v2-sregTM gives TiRh2Si (space group I4/mmm, no. 139) a DOS within ~0.4 eV of E_F of 0.510 states/eV per atom. r2SCAN predicts that NbNiGe (space group Pnma, no. 62) has a formation energy per atom of -0.54 eV per atom. SevenNet-0 (machine-learned potential) predicts that CaMnO2 (space group Pmmn, no. 59) (4 + 4 superlattice) (remark: not the ground state) has a volume of 12.8 Å^3/atom. r2SCAN predicts that BaCaAg (space group Cmcm, no. 63) has a calculated density of 4.255 g/cm^3, a mean NN distance of 3.244 angstrom, a unit-cell edge length a of 3.976 angstrom, a b of 18.55 angstrom, a lattice parameter c of 6.037 angstrom and a mean separation ⟨d⟩ between barium and its 14 closest neighbors of 3.885 angstrom. r2SCAN gives BeAlGaTe4 (space group P1) (2 + 2 superlattice) an electron effective mass m* of 0.32 m0. LDA gives Y3PSbAs (space group P4/mmm, no. 123) (1 + 1 superlattice) a volume of 24.1 Å^3/atom. LDA predicts that AgCuCdSnSe4 (space group I-4, no. 82) has a volume of 24.6 Å^3/atom. LDA predicts that HfNbMn2 (space group P4/mmm, no. 123) has a total magnetic moment per atom of 0.00 μ_B/atom.